Sc3Ru2Ga (P4/mmm) was studied in DFT-PBEsol (remark: without LO-TO splitting), where its maximum zone-center phonon frequency (no LO-TO splitting) equals 316 cm^-1.

Within DFT-PBEsol, tetragonal Y₂SiTe (#141) is found to have an enthalpy of formation of -1.1 eV/atom.